{"formula": "monoclinic HfO2", "sg": "P2_1/c", "case": "Mo at the Hf position, charge 0, spin 1, about C1 symmetry, nucleus: O with 2 Hf at 2.04 to 2.11 Å and 1 Mo at 2.05 Å, 2.05 Å from the atom with the most spin", "xc": "r2SCAN on HSE06 geometries", "remark": "in a test radical the isotropic part was over 25% off the all-electron value", "Fermi contact hyperfine coupling a_iso of ¹⁷O [MHz]": -2.53, "¹⁷O anisotropic HFCC A_aniso (A∥ = A_iso + 2A_aniso) [MHz]": -3.21}
{"formula": "theta-Al2O3", "sg": "C2/m", "case": "vacancy–vacancy defect pair (V_Al–V_O), charge +2, spin 3/2, on the Al site with 4 O at a mean 1.77 Å and the O site with 3 Al at a mean 1.83 Å, about Cs symmetry, nucleus: O with 3 Al at 1.80 to 1.94 Å, 2.98 Å from the atom with the most spin, mean of 2 alike", "xc": "DD-PBE0 on HSE06 geometries", "remark": "the ground state is unsure", "Fermi contact hyperfine coupling a_iso of ¹⁷O [MHz]": -16.3, "¹⁷O anisotropic HFCC A_aniso (A∥ = A_iso + 2A_aniso) [MHz]": -28.4, "CQ(¹⁷O) [MHz]": -7.64, "N↑ − N↓ in the atom's Voronoi cell [electrons]": 0.519}